First-principles data

| Compound | Symmetry | Case | Theory | Remark | Result |
|---|---|---|---|---|---|
| amorphous InGaZnO4 (cooled at 270 K/ps) | - | Ga atom (with a share of the trapped electrons; neighbours O at 1.87, 1.91 and 1.91 Å; nearest metal In at 2.88 Å; 1.59 Å from the defect) at an O vacancy (charge 0; the missing O was bonded to 2 In, 1 Ga and 1 Zn; nearest metals Ga at 1.6 Å, In at 1.9 Å, Zn at 2.0 Å, In at 2.3 Å and In at 3.6 Å) | HSE06 on r2SCAN geometries | such values missed their lab check; a learned potential made the glass | quadrupole interaction constant C_Q of the ⁷¹Ga nucleus 14.5 MHz; asymmetry parameter η of the electric field gradient tensor 0.58 |
| SiO₂(101) (α-cristobalite, 4.9 Si–CH₃ nm⁻²) | - | O atom (in O3; bonded to O, and to Si of the surface) of reacted O3 (turned into CH3O3 (with CH3 from the slab, on Si)), adsorbate coverage of 0.61 per nm² | r2SCAN ΔSCF on r2SCAN+rVV10 geometries | not checked against measurements; other products may be lower; less sure, as electrons probably drifted into a level that the hole pulls down | O 1s BE shift (reference: O attached to O in O₃ vapor) -3.87 eV; core-hole screening component of the O 1s XPS shift relative to O-bonded O in gaseous O₃ -1.88 eV |
| N_O in amorphous In-Ga oxide (In:Ga = 1:5) | - | charge +1, as N bonded to an O, with O bonded to Ga at 1.91 Å, and N bonded to Ga at 1.91 Å, Ga at 1.92 Å, In at 2.32 Å | DFT (r2SCAN) | a learned potential made the glass | O–N bond length 1.528 Å; highest harmonic vibrational frequency of the defect atoms (host fixed) 772 cm^-1; net Bader charge of that oxygen atom -0.86 e; net Bader charge of that nitrogen atom -0.92 e |
| the midpoint of the slip by 1/6[11-2] on (111) in a random fcc Cu0.917Ni0.083 alloy | - | without segregation | DFT (r2SCAN) | not checked against measurements | generalized stacking fault energy per unit area 202 mJ/m² |
| Si | Fd-3m | slip by 1/2[1-10] on (111), in the shuffle set, with 2×10²⁰ free electrons per cm³ | PBEsol on r2SCAN geometries | not checked against measurements | unstable stacking fault energy γ_usf with relaxation only normal to the slip plane 1435 mJ/m² |
| surface reaction CH₃CH₂CH_ads → CH₃CH₂C_ads + H_ads on single-crystal Mo(110) | - | - | r2SCAN+rVV10//rev-vdW-DF2 | the same calculation in rev-vdW-DF2 missed its lab check | activation energy (E_a) relative to the adsorbed reactant state 0.16 eV |
| transition state for formation of Pt(SiHCl₂)Cl(CO)₂ and HCl from PtCl₂(CO)₂ and SiH₂Cl₂ by homogeneous vapor-phase silylation | - | S = 0 pathway, step 2 of 2 | ωB97X-D3(BJ) | - | imaginary frequency magnitude 821 cm^-1; additional inter-reactant Pt–H bond distance 1.62 Å; Mayer bond order of the extra platinum–hydrogen bond connecting the two reactant fragments 0.55; net Hirshfeld charge on the first reactant moiety 0.01 e |
| SiO₂ film on the Si(001) substrate in model 2 | - | added N atom (bonded to 2 H at 1.00 to 1.01 Å and 1 Si at 1.72 Å; 0.4 Å into the amorphous SiO2 from the interface) at a regular Si-Si bond with added H and NH2 (charge 0; 0.4 Å into the Si from the interface) in a stack | hybrid DFT (HSE06) | one small model of the interface | q_N (IAO, ground state) -0.92 e |
| reaction Ni(EtCp)* → Ni* + (EtCp)* on Si-terminated NiSi2(111) | - | - | harmonic transition-state theory on optB88-vdW//rev-vdW-DF2 | the same calculation in rev-vdW-DF2 missed its lab check on barriers | log10 k_fwd (s⁻¹) at 200 °C 6.0; log10 k_fwd (s⁻¹) at 300 °C 7.2; log10 k_fwd (s⁻¹) at 400 °C 8.1; log10 of the reverse reaction rate per site in s⁻¹ at unit coverages and 300 °C 9.0 |
| amorphous Al₂O₃ with 7.2 OH/nm² | - | reaction O-H* + MoO2Cl2 → O-MoO2Cl* + HCl at a full inhibitor layer of 1,2,4-triazole (bound by triazole + OH* → C2H2N3* + H2O; 2.7 per nm²), cell footprint 1.11 nm², gas pressure set to 10 Pa | transition-state theory on r2SCAN+rVV10 | not checked against measurements; one patch of a glass that a learned potential made; the slab has a lower form; with estimated vibrations | Arrhenius activation energy of the gaseous product's desorption step, 400 °C 0.31 eV; log10(ν_des / s⁻¹) of the gaseous product at 400 °C 15.1; log10(k_des/s⁻¹) of the gaseous product at 400 °C 12.8 |
| H-passivated GaN(0001) (2×2) surface with N adatoms | - | reaction CH3(g) + H* → CH4(g) (abstraction by a radical) at a surface N adatom, in-plane supercell area 1.05 nm² | ωB97M-V//r2SCAN+rVV10 | r2SCAN+rVV10 missed its lab check on barriers; a higher saddle may lie on the way; an electron probably moves on adsorption; the barrier may be largely the molecule's release from another site; the surface has already gained unpaired spins | activation barrier from the adsorbed state 1.65 eV |
| SiCl₂ on unpassivated C54-TiSi₂(001) | - | coverage 0.64 per nm², reacted: split into Si (on Si and Ti) and 2 × Cl (on Ti), 2 Si-Cl bonds opened | r2SCAN+rVV10 | not checked against measurements; the thin slab distorts; the surface is metastable, as it has a lower form; other products may be lower | adsorption energy with surface reaction, referenced to the gas-phase molecule (exothermic negative) -4.70 eV |
| H-covered AlN(0001) surface | - | reaction Al(CH3)3(g) + H* → Al(CH3)2* + CH4(g) (exchange with a surface group; the molecule's C atom bonds to the surface group's H atom, and the rest of the molecule stays on the surface) at a surface Al atom, H-covered to 0.75 monolayer, 1.00 nm² periodic surface cell | transition-state theory on HSE06-D3(BJ)//r2SCAN+rVV10 | not checked against measurements; other bonds change too | decadic logarithm of the rate per available site in 1/s, from the gas phase over the barrier, at 1 Torr and 1100 °C -0.3; decadic logarithm of the rate per available site in 1/s, from the gas phase over the barrier, at 1 Torr and 1350 °C -0.3; decadic logarithm of the rate per available site in 1/s, from the gas phase over the barrier, at 1 Torr and 1600 °C -0.3 |
| diamond (carbon) | - | Pb_{C} | r2SCAN with HSE06 band edges | not converged with the cell's size | zero-phonon line (ZPL) for electron capture at q = +1 4.74 eV; reorganisation energy λ for electron capture by a centre of charge +1 0.15 eV; mean phonon energy E_ph for capture of an electron by the +1 charge state 143 meV; lower bound on the Huang–Rhys factor S for electron capture in charge state +1 1.0; classical electron capture barrier ΔE_b (initial charge +1) 35.25 eV; 300 K emission peak width (FWHM) for capture of a CBM electron by the +1 charge state 0.35 eV |
| NH₂/NH-terminated a-Si₃N₄ (4.3 NH₂ nm⁻², 4.3 NH nm⁻²) | - | surface Si atom (bonded to 3 N, and to O of the adsorbate; 2.3 Å below the adsorbate-free surface's top heavy atom) beside reacted RuCpEt(CO)2 (inserted into a surface Si-N bond), adsorbate coverage of 0.86 per nm² | r2SCAN ΔSCF on r2SCAN+rVV10 geometries | its lab check passed, but had no case like this; one small patch, and a learned potential made the glass; the surface is metastable, as it has a lower form; other products may be lower | Si 2p3/2 XPS peak position on a binding-energy scale zeroed at the adsorbate-free surface's vacuum level and calibrated with one measured line 105.32 eV; XPS chemical shift of Si 2p3/2 from the substrate component 0.08 eV; Si 2p3/2 core-level shift excluding final-state screening, relative to the same line of the substrate 0.02 eV; screening component of the substrate-referenced silicon 2p3/2 binding-energy shift 0.06 eV |
| gas-phase dissociation RhCp(chd) → Rh(chd) + Cp | - | chd: 1,3-cyclohexadiene | B2GP-PLYP-D3(BJ)//ωB97X-D3(BJ) | not checked against measurements | bond cleavage energy at 0 K 4.97 eV |